r2SCAN predicts that Pd7Al (P-1) has a density of states within about 0.2 eV of the Fermi level of 1.151 states/eV per atom.

PBEsol predicts that CsTcF6 (R-3m, No. 166) (-3% biaxial strain in the (0001) plane) (remark: doubtful: the average over energy may be far from the value at the Fermi level itself, and can even change the other way) has a density of states within about 0.2 eV of the Fermi level of 1.854 states/eV per atom.

r2SCAN predicts that In3GaSb4 (P4/mmm) (remark: doubtful) has a density of states within about 0.2 eV of the Fermi level of 0.598 states/eV per atom.

PBEsol gives HfTaC2 (R-3m, No. 166) (-2% biaxial strain in the (10-10) plane) a density of states within about 0.2 eV of the Fermi level of 0.267 states/eV per atom, a mean Fermi velocity of 7.473 10⁵ m/s, an energy relative to the unstrained cell of 19.46 meV/atom and a mean in-plane stress, positive in tension of -13.89 GPa.

r2SCAN predicts that Ti3Ru2Ga3 (P-62m, No. 189) has a density of states within about 0.2 eV of the Fermi level of 0.655 states/eV per atom.

BLYP predicts that VFeGa (I4mm, No. 107) has a density of states within about 0.2 eV of the Fermi level of 0.660 states/eV per atom and a mean Fermi velocity of 1.854 10⁵ m/s.

MVS predicts that PdCu8 (I4/mmm, No. 139) (+1.2% uniaxial strain along [001]) (remark: doubtful: the k-mesh, or the interpolation on it, may be too coarse) has a density of states within about 0.2 eV of the Fermi level of 0.274 states/eV per atom.

PBEsol predicts that NbRu2Al (P4/mmm, No. 123) (-1.5% biaxial strain in the (100) plane) has a density of states within about 0.2 eV of the Fermi level of 0.316 states/eV per atom, a mean Fermi velocity of 4.370 10⁵ m/s, an energy relative to the unstrained cell of 9.541 meV/atom and a mean in-plane stress, positive in tension of -6.814 GPa.

r2SCAN gives ScRuZn5 (P4/mmm, No. 123) (on the lattice of ScRuAl5) a density of states within about 0.2 eV of the Fermi level of 0.633 states/eV per atom, an elastic constant C11 of 113.3 GPa, an elastic constant C12 of 40.75 GPa, an elastic constant C13 of 86.52 GPa, an elastic constant C33 of 90.84 GPa and an elastic constant C44 of 55.27 GPa.

PBEsol gives Mn2TiS4 (Cm, No. 8) (-0.8% biaxial strain in the (001) plane) a density of states within about 0.2 eV of the Fermi level of 0.657 states/eV per atom, a spin polarisation near the Fermi level of -22.70 %, a largest spin moment on one atom of 1.436 μB, an energy relative to the unstrained cell of 1.224 meV/atom and a mean in-plane stress, positive in tension of -1.754 GPa.

LDA predicts that WTi2S2Te4 (P3m1, No. 156) has a density of states within about 0.2 eV of the Fermi level of 0.610 states/eV per atom.

HSE06 predicts that C15 TiCr2 (remark: doubtful: the k-mesh, or the interpolation on it, may be too coarse) has a density of states within about 0.2 eV of the Fermi level of 0.334 states/eV per atom.

PBEsol+SOC predicts that Ca3CoC4 (C2/m) has a density of states within about 0.2 eV of the Fermi level of 0.317 states/eV per atom.

r2SCAN predicts that Ta2Mo4C3 (Cm, No. 8) has a density of states within about 0.2 eV of the Fermi level of 0.412 states/eV per atom and an energy relative to the C2/m order with 50% unlike pairs of -4.357 meV/atom.

MS1 predicts that Y2ZnAl (P4/mmm, No. 123) has a density of states within about 0.2 eV of the Fermi level of 0.521 states/eV per atom and a mean Fermi velocity of 4.000 10⁵ m/s.

PBEsol predicts that YLuAu6 (Pmm2, No. 25) has a density of states within about 0.2 eV of the Fermi level of 0.327 states/eV per atom.

rVV10 gives manganese thiogallate (P-3m1, No. 164) (remark: not the ground state) a density of states within about 0.2 eV of the Fermi level of 0.185 states/eV per atom, a spin polarisation near the Fermi level of 43.54 %, a shear modulus (Hill average) of 20.50 GPa, a Young's modulus (Hill average) of 52.68 GPa, an elastic constant C11 of 94.81 GPa and an elastic constant C12 of 32.25 GPa.

HSE06 predicts that SrAlO3 (Pm-3m, No. 221) (on the lattice of SrFeO3) has a density of states within about 0.2 eV of the Fermi level of 0.451 states/eV per atom.

PBEsol predicts that SrAg3Ga2 (P6/mmm, No. 191) has a density of states within about 0.2 eV of the Fermi level of 0.493 states/eV per atom.

PBEsol predicts that V2B (I4/mcm, No. 140) (at 5 GPa) has a density of states within about 0.2 eV of the Fermi level of 0.603 states/eV per atom.

PBEsol predicts that Fe3CoPt2 (P2/m, No. 10) (-2.4% biaxial strain in the (010) plane) has a density of states within about 0.2 eV of the Fermi level of 0.574 states/eV per atom, a spin polarisation near the Fermi level of -38.58 %, a largest spin moment on one atom of 2.778 μB and a mean in-plane stress, positive in tension of -9.699 GPa.

PBEsol predicts that V4Al3 (I4/mmm, No. 139) has a density of states within about 0.2 eV of the Fermi level of 0.614 states/eV per atom.

LAK gives NiAuAgIn2 (P3m1) (-3% uniaxial strain along [11-20]) a density of states within about 0.2 eV of the Fermi level of 0.441 states/eV per atom.

r2SCAN predicts that TiNb3CN3 (P3m1, No. 156) has a density of states within about 0.2 eV of the Fermi level of 0.426 states/eV per atom.